Calculated properties

| crystal | space group | case | method | result |
|---|---|---|---|---|
| K6Na6C28H9 | No. 143 | - | r2SCAN+rVV10 | formation energy -0.1 eV/atom |
| Ag2Au8Al | No. 12 | - | DFT-r2SCAN | net magnetic moment 0.0 μB/atom |
| Ce4PdO9 | No. 69 | - | DFT-HSE06 | calculated least direct gap 2.33 eV |
| Ba4GeO3 | P21/m | - | DFT-r2SCAN | volume 24 Å³/atom |
| SrTiF6 | No. 132 | - | DFT-HSE06 | calculated least direct gap 6.91 eV |
| CuSO3F | No. 12 | - | DFT-HSE06 | calculated band gap 3.2 eV |
| ZrNi4Zn | No. 216 | interstitial carbon (C_i) | DFT-r2SCAN | binding energy of one added C atom -2.00 eV; volume that one added C atom takes up 8.0 Å³; change of the cell's net moment with one C atom added 0.00 μB |
| Rb2Ga7Te | No. 166 | - | r2SCAN+rVV10 | volume 28 Å³/atom |
| CsTiO(OH)3 | R-3m | (0001) surface | DFT-r2SCAN | surface energy 0.2 J/m2 |
| CuZnScS3 | No. 160 | - | DFT-r2SCAN | volume 19 Å³/atom |
| Ag3SiO4 | No. 161 | - | DFT-r2SCAN | net magnetic moment 0.1 μB/atom |
| La4Ti26N39 | No. 2 | (001) face | DFT-r2SCAN | surface energy 1.0 J/m2 |